DFT results

1. Sc3RhAu2 [P4/mmm]: PET-OMat-S (machine-learned potential) (remark: without LO-TO splitting) maximum zone-center phonon frequency (no LO-TO splitting) 268 cm-1
2. AlC<sub>2</sub>Nb<sub>4</sub>Si [No. 187]: GGA-PBEsol (remark: without LO-TO splitting) maximum zone-center phonon frequency (no LO-TO splitting) 635 cm-1
3. TiNb2Mo [Fm-3m]: GGA-PBEsol (remark: without LO-TO splitting) maximum zone-center phonon frequency (no LO-TO splitting) 239 cm-1
4. AsBa<sub>3</sub> [No. 166]: PET-OMat-S (machine-learned potential) (remark: without LO-TO splitting) maximum zone-center phonon frequency (no LO-TO splitting) 126 cm-1
5. Ga<sub>3</sub>PdSn [No. 11]: PET-MAD-S 1.6 (machine-learned potential) (remark: without LO-TO splitting) maximum zone-center phonon frequency (no LO-TO splitting) 221 cm-1
6. Ca3Sn [P63/mmc]: GGA-PBEsol (remark: without LO-TO splitting) maximum zone-center phonon frequency (no LO-TO splitting) 220 cm-1
7. SrTaIr [P4/nmm]: GGA-PBEsol (remark: without LO-TO splitting) maximum zone-center phonon frequency (no LO-TO splitting) 193 cm-1
8. CoNi<sub>2</sub>Pt<sub>3</sub> [No. 12]: EAM (force field) (remark: without LO-TO splitting) maximum zone-center phonon frequency (no LO-TO splitting) 243 cm-1
9. KSnH [P21/m]: GGA-PBEsol (remark: without LO-TO splitting) maximum zone-center phonon frequency (no LO-TO splitting) 1461 cm-1
10. Cu<sub>2</sub>SnZr [No. 194]: GGA-PBEsol (remark: without LO-TO splitting) maximum zone-center phonon frequency (no LO-TO splitting) 216 cm-1
11. Ag<sub>3</sub>Sc<sub>2</sub> [No. 139]: PET-OMat-S (machine-learned potential) (remark: without LO-TO splitting) maximum zone-center phonon frequency (no LO-TO splitting) 207 cm-1
12. Al<sub>3</sub>MoRu<sub>4</sub> [No. 139]: GGA-PBEsol (remark: without LO-TO splitting) maximum zone-center phonon frequency (no LO-TO splitting) 378 cm-1